Fe2Ga3 in I4/mmm by r²SCAN -> E_f 0.1 eV atom⁻¹
BaAu5 in P6/mmm by r²SCAN -> theoretical density 13.96 g/cm^3, energy relative to the most stable decomposition products -39 meV/atom, E_coh 3.68 eV atom⁻¹, N(EF) 0.48 per eV per atom
Ti3Zn3C(110) surface in Fd-3m by r²SCAN (remark: on (110), next to Ti) -> H2 dissociated-state energy with the fragments next to each other (r2SCAN meta-GGA) -2.28 eV
MgAg2Cd in Fm-3m by r²SCAN -> theoretical density 8.00 g/cm^3, energy relative to the most stable decomposition products -9 meV/atom, E_coh 2.28 eV atom⁻¹, N(EF) 0.26 per eV per atom
PbTe2 in I4/mcm, (213) surface by r²SCAN+rVV10 -> γ_surf 0.4 J/m^2
CdI2-type hafnium disulphide, neutral sulfur-site vacancy, S-rich by r²SCAN+rVV10 -> E_form 4.2 eV
PbCl2 in Fm-3m, (111) surface by r²SCAN+rVV10 (remark: about 0.5 eV less on a face of like energy) -> EA (semi-local DFT) 3.82 eV, ionisation energy I at the semilocal level 7.57 eV
Mg3Se2S in Cmc2_1 by HSE06 -> theoretical energy band gap 3.9 eV
Sc6Pt5 in Immm by r²SCAN+rVV10 -> shear modulus G 44 GPa, modulus of elasticity 117 GPa
Sc2Al in P6_3/mmc by r²SCAN+rVV10 -> average volume per atom 21 A^3/atom
Ti4VSiSb2 in I4/mcm by r²SCAN -> shear modulus G 74 GPa, modulus of elasticity 186 GPa
Nb2Mo in I4/mmm by r²SCAN -> incompressibility 203 GPa
Ca2TiRuO6 in P21/c, (110) surface by r²SCAN -> γ_surf 1.5 J/m^2
Ir2In3 in P-3m1 by r²SCAN -> E_f -0.2 eV atom⁻¹
Ba15CrHf16O48 in I4mm by r²SCAN0 -> average volume per atom 14 A^3/atom
Hf4BN2 in R-3m, (10-14) surface by PBEsol -> E_vac − EF 3.6 eV
CdGaPS in R3m by HSE06+D3 -> average volume per atom 22 A^3/atom
moganite (silicon dioxide) in C2/c, interstitial sulfur by the study of a defect (r²SCAN, against HSE06's band edges) -> ΔHf of the defect at EF = E_VBM + Eg/2 in its most favorable growth limit 3.83 eV, formation energy of the interstitial with the Fermi level at midgap, referenced to the pure element 3.83 eV
Ca2BeAsP in Cmc2_1 by r²SCAN+rVV10 -> magnetization M 0.0 μB per atom
AgCd2InSe4 in I-42m by DD-RSH-CAM with spin-orbit coupling -> theoretical Eg^dir − Eg (DD-RSH-CAM) 0.00 eV
barium zinc oxide in Cmcm by HSE06 -> theoretical energy band gap 3.9 eV
GdFeNi4(001) surface in Cmmm by r²SCAN -> γ_surf 2.2 J/m^2
Sr2OF2 in P42/mcm by r²SCAN+rVV10 -> incompressibility 40 GPa
rock-salt ZrN in Fm-3m, no spin by r²SCAN+rVV10 -> E_f -2.0 eV atom⁻¹; vs experimental value: ZrN (fcc metal lattice, Fm-3m): formation enthalpy -365.3 kJ/mol (298 K)